Computed values

| formula | space group | system | functional | remark | result | lab value |
|---|---|---|---|---|---|---|
| beta-trisilicon tetranitride | - | initial space group P63/m | DFT (PBE) | - | elastic stiffness coefficient c33 521.4 GPa; elastic stiffness coefficient c44 100.1 GPa | C33 = 574 GPa (β, single crystal), C44 = 124 GPa (β) |
| ordered Zr0.5Ti0.5O2 | P-4m2 | - | DFT (PBE) | doubtful | effective mass of electrons 1.09 m₀ | - |
| Fe2PtMn9 | P4/mmm | +1.5% strain applied along the [100] axis | DFT-LDA | - | computed E_gap 0.00 eV | - |
| SnGeBi2Sb2Se8 | P2 | - | DFT (PBE) | - | computed E_gap 0.00 eV | - |